compound  symmetry  case  method  theoretical widest gap near the Fermi level [eV]  theoretical gap between filled and empty levels [eV]
triclinic Cd3Hg3S5Se  P1, no. 1  neutral Cd vacancy defect (site 3 of 3), 36-site supercell  WC  0.432  0.000
monoclinic BeCdZn2S4  Cm, no. 8  neutral S vacancy defect (site 5 of 8), 32-site supercell  r2SCAN  2.066  2.066